Calculated properties

According to r²SCAN+rVV10, Ce-doped anatase TiO2 (1 Ce replacing Ti per 8 f.u.) (stress-free, space group Cmm2) (remark: not checked against measurements) has a mean distance between titanium and its coordinating neighbours of 1.940 angstrom, an ECoN(Ti) of 5.7, a mean distance between cerium and its coordinating neighbours of 2.206 angstrom and an ECoN(Ce) of 5.8.

At the r²SCAN+rVV10 level, TiO2 anatase ((100) film at +3% biaxial strain, space group Imma) (remark: not checked against measurements) shows a mean distance between titanium and its coordinating neighbours of 1.956 angstrom, a shortest bond distance involving titanium of 1.905 angstrom, an ECoN(Ti) of 5.8, a largest Ti displacement magnitude u_max from ideal positions of 0.06 angstrom and a largest O displacement magnitude u_max from ideal positions of 0.04 angstrom.

At the r²SCAN+rVV10 level, a periodic stack of TiO2 and SnO2 (001) layers sharing one rutile lattice (3 and 3 cation planes in turn, stress-free, space group Amm2) (remark: not checked against measurements) shows a mean distance between titanium and its coordinating neighbours of 1.960 angstrom, a shortest bond distance involving titanium of 1.873 angstrom, an ECoN(Ti) of 5.8, a largest Ti displacement magnitude u_max from ideal positions of 0.12 angstrom, a mean distance between tin and its coordinating neighbours of 2.053 angstrom and a shortest bond distance involving tin of 2.019 angstrom.

According to r²SCAN+rVV10, a periodic stack of TiO2 and GeO2 (001) layers sharing one rutile lattice (2 and 2 cation planes in turn, stress-free, space group P-421m) (remark: not checked against measurements) has a mean distance between titanium and its coordinating neighbours of 1.951 angstrom, a shortest bond distance involving titanium of 1.948 angstrom, an ECoN(Ti) of 6, a largest Ti displacement magnitude u_max from ideal positions of 0.00 angstrom, a mean distance between germanium and its coordinating neighbours of 1.897 angstrom and a shortest bond distance involving germanium of 1.886 angstrom.